Computed values

When LiH2SI [Pmma] is calculated with the Bethe-Salpeter equation (on r²SCAN's bands), the total oscillator strength of the first bright exciton is 7.19 per nm³, the height of the lowest singlet exciton above the lowest triplet is 526.4 meV, the best-polarised oscillator strength of the first bright exciton is 21.6 per nm³, the binding energy of the lowest singlet exciton by the Bethe-Salpeter equation is 0.961 eV and the height of the first bright exciton above the lowest singlet is 304 meV.
When SrPbS2 [R-3m] is calculated with r2SCAN meta-GGA, the electron effective mass is 0.33 electron masses.